dehydrated amorphous SiO2 with 1.4 free OH groups per nm² and strained, exposed Si atoms, reaction SiH3Me → SiH2Me* + H* (opening one of the surface's Si-O bonds; SiH3Me = methylsilane), 1.45 nm² supercell, gas pressure 10 Pa by transition-state theory on HSE06-D3(BJ)//r2SCAN+rVV10 (remark: r2SCAN+rVV10 missed its lab check on sticking probabilities; one patch of a glass that a learned potential made; the product can fall back, so it assumes a further step that takes 1 s; the slab has a lower form) → log10 of net reaction events per site per second at 150 °C, disregarding competing reactions 1.5, log10 of net reaction events per site per second at 250 °C, disregarding competing reactions 1.2, log10 of net reaction events per site per second at 350 °C, disregarding competing reactions 0.9, log10 of net reaction events per site per second at 450 °C, disregarding competing reactions -0.4
Si3N4 in P63/m, β-Si3N4 type, under purely uniaxial compressive stress along [2-1-10] by RPBE → true stress in compression at 0.8% strain 2.48 GPa, true stress in compression at 2% strain 6.16 GPa, true stress in compression at 4% strain 12.0 GPa, true stress in compression at 6% strain 17.5 GPa, true stress in compression at 8% strain 22.5 GPa, true stress in compression at 10% strain 27.1 GPa
Mg-substituted wurtzite Al0.67Sc0.33N, 6.25% on cation sites, with 2.08% of N sites vacant to compensate, unstressed, disorder represented by a single Al29Sc16Mg3N47 quasirandom cell by DFT-LDA → stiffened longitudinal acoustic velocity along c 8.24 km s⁻¹
a free-standing (110) film of 8 cation layers cut from polar orthorhombic (Pca21) HfO2, polar axis c, with 1 × (O replaced by NH) on each face per 36 Å² cell by r2SCAN+rVV10 (remark: not checked against measurements) → layer-averaged bond length for cation layer 1 (layer 1 outermost, both faces averaged) 2.074 Å, layer-averaged bond length for cation layer 2 (layer 1 outermost, both faces averaged) 2.127 Å, layer-averaged bond length for cation layer 3 (layer 1 outermost, both faces averaged) 2.128 Å, layer-averaged bond length for cation layer 4 (layer 1 outermost, both faces averaged) 2.130 Å